Calculated properties

Si(100)-(2×1), with one OH and one H on each dimer, and every OH on the same side of the row, surface Si atom (bonded to H and 2 Si, and to C of the adsorbate; 1.4 Å below the adsorbate-free surface's top heavy atom) beside reacted acetic acid (inserted into a surface Si-Si bond), coverage 0.85 per nm²
functional: r²SCAN+rVV10
remark: other products may be lower
bond length Si-H: 1.49 Å
shortest bond length Si-Si: 2.34 Å
longest bond length Si-Si: 2.36 Å
bond length Si-C (to the adsorbate): 1.95 Å